At the vdW-DF2 level, tetragonal BaO2 (space group I4/mmm) (+2.4% biaxial strain in the (001) plane, other dimensions held) shows an E_strained − E_unstrained of 10.87 meV per atom and an average in-plane stress (σxx + σyy)/2 (tensile > 0) of 3.744 GPa.

According to DFT-PBE, 3C-SiC (space group F-43m) (+2% biaxial strain in the (110) plane) has a calculated lowest direct bandgap of 4.231 eV. Measurements on unstrained SiC (cubic, F-43m) find a smallest direct gap of 6.0 eV (300 K).